| Crystal | System | Functional | Remark | Result |
|---|---|---|---|---|
| otherwise hydrogen-covered silicon (111) surface | reaction SiHCl3(g) → SiHCl2* + Cl* (dissociative adsorption) at two neighbouring top atoms (bare Si and bare Si), 1.15 nm² supercell | transition-state theory on rev-vdW-DF2//r2SCAN+rVV10 | r2SCAN+rVV10 missed its lab check on barriers | log10 of the rate in s⁻¹ per unoccupied site for gas-phase reactant at 1 Torr crossing the barrier at 400 °C 2.8; log10 of the rate in s⁻¹ per unoccupied site for gas-phase reactant at 1 Torr crossing the barrier at 600 °C 2.6; log10 of the rate in s⁻¹ per unoccupied site for gas-phase reactant at 1 Torr crossing the barrier at 800 °C 2.5; log10 of the rate in s⁻¹ per unoccupied site for gas-phase reactant at 1 Torr crossing the barrier at 1000 °C 2.4; base-10 logarithm of the rate constant (s⁻¹) at 400 °C, with the adsorbed state as the initial state 11.4; base-10 logarithm of the rate constant (s⁻¹) at 600 °C, with the adsorbed state as the initial state 11.5 |
| fluorine-covered α-cristobalite SiO2(101) at 4.9 F atoms/nm² | etch step (*O)SiF3 + COF2(g) → *OCOF + SiF4(g) (COF2 breaking the last Si-O back bond; once the site has reacted with 2 HF), cell area 1.63 nm² | transition-state theory on r2SCAN+rVV10 | this method missed its lab check on barriers | log10 of the forward rate per vacant site (s⁻¹) from the gas at a reactant partial pressure of 1 Torr and 25 °C -27.4; log10 of the forward rate per vacant site (s⁻¹) from the gas at a reactant partial pressure of 1 Torr and 250 °C -15.9; log10 of the forward rate per vacant site (s⁻¹) from the gas at a reactant partial pressure of 1 Torr and 600 °C -9.6; log10 of the forward rate constant (s⁻¹) at 25 °C, starting from the adsorbed reactant -23.0; log10 of the forward rate constant (s⁻¹) at 250 °C, starting from the adsorbed reactant -8.9; log10 of the forward rate constant (s⁻¹) at 600 °C, starting from the adsorbed reactant -1.4 |